DFT results

Calculations on Si on As's site next to interstitial Li in zinc-blende GaAs (F-43m) (charge 0, atom: Li with 1 Si at 2.46 Å, 3 As at 2.52 Å and 6 Ga at 2.80 to 2.91 Å, part of the defect) with HSE06 ΔSCF on r2SCAN geometries (remark: such values missed their lab check, which had only other elements; one k-point can split like atoms by about 0.3 eV) yield a ΔE$_B$(Li 1s) relative to Li_Ga (q = -2) of 2.70 eV.

Calculations on an Al-for-Mg substitution neighboring a Li-for-Mg substitution (Al$_{Mg}$–Li$_{Mg}$) in B1 magnesia (charge 0, atom: Li with 6 O at 2.13 to 2.18 Å, part of the defect) with r2SCAN ΔSCF (remark: such values missed their lab check, which had only other elements) yield a ΔE$_B$(Li 1s) relative to Li_Mg (q = -1) of 0.39 eV, a Li 1s initial-state CLS vs. Li_Mg (q = -1) of 0.38 eV and a final-state contribution to the Li 1s core-level shift relative to Li on the Mg site in charge state -1 of 0.01 eV.

Calculations on Li on Ga's site next to interstitial Li in wurtzite GaN (P63mc) (charge -1, atom: Li with 4 N at 1.85 to 2.23 Å and 1 Li at 1.92 Å, part of the defect) with PBEsol ΔSCF on r2SCAN geometries (remark: such values missed their lab check, which had only other elements) yield a ΔE$_B$(Li 1s) relative to Li_Ga (q = -2) of 1.07 eV.